Formula & System & Functional & Remark & Result \\
\hline
GaN & boron–oxygen complex (BGa–ON), charge +1, Cs symmetry, local vibrational mode: the highest of 10 & RPBE at r²SCAN's lattice & - & mode frequency (harmonic) 947 cm-1 \\
hydroxylated m-HfO$_2$($\bar{1}$11) surface (OH coverage: 2.3 nm⁻² terminal, 2.3 nm⁻² bridging) & band of the bend of OH bonded to two Hf (the higher in wavenumber of 2 such; 2 modes per cell) at the reacting site before the step O-H* + MoF6 → O-MoF5* + HF, supercell cross-section 1.3 nm² & PBEsol & such values missed their lab check in r2SCAN+rVV10; other bonds also changed, which the equation doesn't show & intensity-weighted centroid of the harmonic frequencies 1138 cm-1 \\
low-cristobalite SiO$_2$(101) (single-silanol coverage: 4.9 nm⁻²) & band of the C-H stretch of CH2 bonded to C and N (the higher in wavenumber of 2 such; 7 modes per cell) at the reacting site after the step O-H* + Hf(NEt2)4 → O-Hf(NEt2)3* + HNEt2, supercell cross-section 1.6 nm² & PBEsol & such values missed their lab check in r2SCAN+rVV10; the product may have lower forms & intensity-weighted centroid of the harmonic frequencies 2900 cm-1 \\
H-terminated Ge(100)-(2×1) (one H per dimer atom) & band of the rock of CH3 bonded to Si (the 3rd highest in wavenumber of 3 such; one mode per cell) at the reacting site after the step Ge-H* + SiMe3(NMe2) → Ge-SiMe3* + HNMe2, supercell cross-section 1.3 nm² & rev-vdW-DF2 & the product may have lower forms & harmonic normal-mode frequency 663 cm-1 \\